According to r²SCAN+rVV10, IrVTe4 (Cm) has an elastic constant (C44) of 22.9 GPa, an elastic constant (C55) of 14.0 GPa, an elastic constant (C66) of 27.2 GPa, an elastic constant (C15) of -3.3 GPa, an elastic constant (C25) of -2.8 GPa and an elastic constant (C35) of -18.3 GPa. At the r²SCAN+U level, BaCaWF7 (P21/c) shows an electrons per atom (filled shells, Ba 5p) of 6.0, a band centre from the valence band top (filled shells, Ba 5p) of -11.72 eV, an electrons per atom (filled shells, W 5d) of 3.8, a band centre from the valence band top (filled shells, W 5d) of -2.46 eV, an electrons per atom (filled shells, F 2p) of 5.7 and a band centre from the valence band top (filled shells, F 2p) of -4.83 eV. According to r²SCAN+rVV10, K2C4O2S2·2H2O (P21/c) has an elastic constant (C44) of 11.9 GPa, an elastic constant (C55) of 11.1 GPa, an elastic constant (C66) of 8.4 GPa, an elastic constant (C15) of 2.2 GPa, an elastic constant (C25) of 4.4 GPa and an elastic constant (C35) of -0.1 GPa. At the r²SCAN level, Rh3GeBi2 (Cmc21) shows a quadrupole coupling size (Bi) of 466 MHz and a highest NQR line (Bi) of 75.0 MHz. At the r²SCAN level, Ru5Rh3 (Pmm2) shows an absorption of a small sphere in water (400 to 700 nm) of 5.8 μm²/μm³ and an absorption of a small sphere in water (700 to 1350 nm) of 2.3 μm²/μm³. At the r²SCAN+rVV10 level, Rb2NdSmS4 (P2/m) shows an electron effective mass of 0.57 m_e. According to r²SCAN+U shifted to the HSE06 gap, Rb3Mn2PaO8 (C2) has a refractive index at 589 nm (at 21° from a) of 2.07, a refractive index at 589 nm (along b) of 2.12 and a refractive index at 589 nm (at 20° from c) of 2.18. At the r²SCAN+rVV10 level, C13H9ClN2O2S (P-1) shows a formation energy of -0.12 eV/atom.